Computed values

HSE06 hybrid DFT predicts that orthorhombic platinum silicide (+2% uniaxial strain along [001]) has a computed E_g of 0.00 eV. Experimentally, unstrained PtSi (B31, Pnma) has a band gap of 0 eV (a metal, no gap).
optB88-vdW gives Hf3In3Al2 (P-62m) (remark: doubtful: it includes the strain energy of another functional's geometry) an enthalpy of formation of -0.22 eV/atom.
PET-OMat-S (machine-learned potential) predicts that tetragonal TaCuSi₂ (#129) has an enthalpy of formation of -0.33 eV/atom.
HSE06 hybrid DFT gives tetragonal CsInS₂ (#119) a mean atomic volume of 29.7 Å^3/atom.